| compound | space group | theory | net moment [μB per atom] |
|---|---|---|---|
| LaRu4Sb12 | Im-3 | r2SCAN meta-GGA | 0.00 |